Calculated properties

zinc-blende GaAs, Be–vacancy defect pair (Be_Ga–V_As), charge -1, spin 1/2, about Cs symmetry, nucleus: As with 4 Ga at 2.44 to 2.52 Å, 5.95 Å from the atom with the most spin, mean of 2 alike; r2SCAN on HSE06 geometries (remark: this charge is never the stable one; the isotropic part lacks core polarization; in a test radical the isotropic part was over 25% off the all-electron value); Fermi contact hyperfine constant of ⁷⁵As: 122 MHz; ⁷⁵As anisotropic hyperfine constant b (A∥ = a + 2b): 7.89 MHz